Calculated properties

Formula & Space group & Method & Minimum optical phonon frequency ω_min at the Γ point (imaginary modes negative) [cm-1] \\
\hline
CdHg4S2Se3 & I-4m2 & Stillinger-Weber (force field) & 40.04 \\
CaGa2Al & Pnma & PBEsol & 58.67 \\
Ga2Ta3Zr & Fmm2 & PBEsol & 91.34 \\
Ag6Al & R-3 & PBEsol & 81.38 \\
Ag4CuIn & P3m1 & PBEsol & 42.40 \\
Br4Cs2Mg & I4/mmm & PET-MAD-S 1.6 (machine-learned potential) & 41.91 \\
La3SrZn2 & P4/mmm & PBEsol & 52.29 \\
Ca6Sn2O & Fm-3m & SevenNet-l3i5+D3(BJ) (machine-learned potential) & -31.36 \\
Ca2O3Sc & Immm & MACE-MPA-0 (machine-learned potential) & 123.2 \\
Sc6SnZn5 & Cmmm & PBEsol & 44.30 \\
HfScZn2 & P4/mmm & PBEsol & 121.7 \\
FeRhTi4 & P4/mmm & PET-OMat-S (machine-learned potential) & 104.9 \\